DFT results

r²SCAN run on Sc4MnZn3 (P4/mmm) finished: mean atoms-in-molecules (AIM) basin volume for Sc = 12.5 Å3, mean atoms-in-molecules (AIM) basin volume for Mn = 25.4 Å3, mean atoms-in-molecules (AIM) basin volume for Zn = 24.8 Å3
r²SCAN run on MgCoGe2 (Cmcm) finished: mean atoms-in-molecules (AIM) basin volume for Mg = 6.0 Å3, mean atoms-in-molecules (AIM) basin volume for Co = 15.5 Å3, mean atoms-in-molecules (AIM) basin volume for Ge = 19.4 Å3
r²SCAN run on Ra2Y(BO3)2Cl (P21/m) finished: mean atoms-in-molecules (AIM) basin volume for Ra = 28.5 Å3, mean atoms-in-molecules (AIM) basin volume for Y = 12.3 Å3, mean atoms-in-molecules (AIM) basin volume for B = 1.7 Å3, mean atoms-in-molecules (AIM) basin volume for O = 15.9 Å3, mean atoms-in-molecules (AIM) basin volume for Cl = 33.2 Å3
r²SCAN run on Ag2TeS (P1) finished: mean atoms-in-molecules (AIM) basin volume for Ag = 20.1 Å3, mean atoms-in-molecules (AIM) basin volume for Te = 28.6 Å3, mean atoms-in-molecules (AIM) basin volume for S = 22.7 Å3
r²SCAN run on Ag7AsS6 (P2_13) finished: mean atoms-in-molecules (AIM) basin volume for Ag = 19.8 Å3, mean atoms-in-molecules (AIM) basin volume for As = 13.9 Å3, mean atoms-in-molecules (AIM) basin volume for S = 23.0 Å3
r2SCAN+U run on Ba2UNbO6 (C2/m) finished: mean atoms-in-molecules (AIM) basin volume for Ba = 23.3 Å3, mean atoms-in-molecules (AIM) basin volume for U = 16.5 Å3, mean atoms-in-molecules (AIM) basin volume for Nb = 9.9 Å3, mean atoms-in-molecules (AIM) basin volume for O = 13.9 Å3
r²SCAN run on AgAu3InGa (P2_1/m) finished: mean atoms-in-molecules (AIM) basin volume for Ag = 17.3 Å3, mean atoms-in-molecules (AIM) basin volume for Au = 20.6 Å3, mean atoms-in-molecules (AIM) basin volume for In = 16.9 Å3, mean atoms-in-molecules (AIM) basin volume for Ga = 13.3 Å3
r²SCAN run on RhPd3Sn4 (Pm) finished: mean atoms-in-molecules (AIM) basin volume for Rh = 19.2 Å3, mean atoms-in-molecules (AIM) basin volume for Pd = 19.2 Å3, mean atoms-in-molecules (AIM) basin volume for Sn = 19.1 Å3
r²SCAN run on Ba2IrIn6 (P-3m1) finished: mean atoms-in-molecules (AIM) basin volume for Ba = 27.9 Å3, mean atoms-in-molecules (AIM) basin volume for Ir = 27.9 Å3, mean atoms-in-molecules (AIM) basin volume for In = 28.3 Å3
r²SCAN run on YMoN3 (P2_1/m) finished: mean atoms-in-molecules (AIM) basin volume for Y = 14.0 Å3, mean atoms-in-molecules (AIM) basin volume for Mo = 11.2 Å3, mean atoms-in-molecules (AIM) basin volume for N = 16.6 Å3
r²SCAN run on K4BaH6 (Cmcm) finished: mean atoms-in-molecules (AIM) basin volume for K = 23.8 Å3, mean atoms-in-molecules (AIM) basin volume for Ba = 30.3 Å3, mean atoms-in-molecules (AIM) basin volume for H = 19.5 Å3
r²SCAN run on Cu11In9 (P2/m) finished: mean atoms-in-molecules (AIM) basin volume for Cu = 14.1 Å3, mean atoms-in-molecules (AIM) basin volume for In = 19.7 Å3
r²SCAN run on CuMn3Cr8S16 (R3m) finished: mean atoms-in-molecules (AIM) basin volume for Cu = 14.1 Å3, mean atoms-in-molecules (AIM) basin volume for Mn = 13.7 Å3, mean atoms-in-molecules (AIM) basin volume for Cr = 9.7 Å3, mean atoms-in-molecules (AIM) basin volume for S = 23.4 Å3
r²SCAN run on GdY2SbO7 (Cmcm) finished: mean atoms-in-molecules (AIM) basin volume for Gd = 14.8 Å3, mean atoms-in-molecules (AIM) basin volume for Y = 12.2 Å3, mean atoms-in-molecules (AIM) basin volume for Sb = 9.0 Å3, mean atoms-in-molecules (AIM) basin volume for O = 14.1 Å3
r2SCAN+U run on NaCoFeF6 (P-31c) finished: mean atoms-in-molecules (AIM) basin volume for Na = 8.3 Å3, mean atoms-in-molecules (AIM) basin volume for Co = 9.3 Å3, mean atoms-in-molecules (AIM) basin volume for Fe = 7.3 Å3, mean atoms-in-molecules (AIM) basin volume for F = 15.0 Å3
r²SCAN run on Tb3Co2Ge3 (Cmcm) finished: mean atoms-in-molecules (AIM) basin volume for Tb = 17.6 Å3, mean atoms-in-molecules (AIM) basin volume for Co = 16.3 Å3, mean atoms-in-molecules (AIM) basin volume for Ge = 22.7 Å3
r²SCAN run on Bi3O4F (R-3m) finished: mean atoms-in-molecules (AIM) basin volume for Bi = 18.5 Å3, mean atoms-in-molecules (AIM) basin volume for O = 14.1 Å3, mean atoms-in-molecules (AIM) basin volume for F = 13.7 Å3
r²SCAN run on Ca3Ce2PuN6 (C2/m) finished: mean atoms-in-molecules (AIM) basin volume for Ca = 12.6 Å3, mean atoms-in-molecules (AIM) basin volume for Ce = 16.6 Å3, mean atoms-in-molecules (AIM) basin volume for Pu = 16.9 Å3, mean atoms-in-molecules (AIM) basin volume for N = 16.3 Å3
r²SCAN run on Ba2AuIn4Ge3 (P-4m2) finished: mean atoms-in-molecules (AIM) basin volume for Ba = 28.4 Å3, mean atoms-in-molecules (AIM) basin volume for Au = 29.3 Å3, mean atoms-in-molecules (AIM) basin volume for In = 24.9 Å3, mean atoms-in-molecules (AIM) basin volume for Ge = 27.9 Å3
r2SCAN+rVV10 run on C12H6N4O2Zn (Pc) finished: mean atoms-in-molecules (AIM) basin volume for Zn = 10.5 Å3, mean atoms-in-molecules (AIM) basin volume for C = 9.9 Å3, mean atoms-in-molecules (AIM) basin volume for O = 15.5 Å3, mean atoms-in-molecules (AIM) basin volume for N = 13.5 Å3, mean atoms-in-molecules (AIM) basin volume for H = 6.6 Å3
r2SCAN+rVV10 run on Rb2AlBr5 (I4mm) finished: mean atoms-in-molecules (AIM) basin volume for Rb = 29.3 Å3, mean atoms-in-molecules (AIM) basin volume for Al = 5.4 Å3, mean atoms-in-molecules (AIM) basin volume for Br = 39.7 Å3
r²SCAN run on Ti5Ta2Mo5 (C2/m) finished: mean atoms-in-molecules (AIM) basin volume for Ti = 11.2 Å3, mean atoms-in-molecules (AIM) basin volume for Ta = 20.9 Å3, mean atoms-in-molecules (AIM) basin volume for Mo = 19.7 Å3
r²SCAN run on Y3Co2Ge3 (Cmcm) finished: mean atoms-in-molecules (AIM) basin volume for Y = 15.9 Å3, mean atoms-in-molecules (AIM) basin volume for Co = 16.9 Å3, mean atoms-in-molecules (AIM) basin volume for Ge = 23.7 Å3
r²SCAN run on Ca3In2Sn (Cmmm) finished: mean atoms-in-molecules (AIM) basin volume for Ca = 15.5 Å3, mean atoms-in-molecules (AIM) basin volume for In = 39.6 Å3, mean atoms-in-molecules (AIM) basin volume for Sn = 44.5 Å3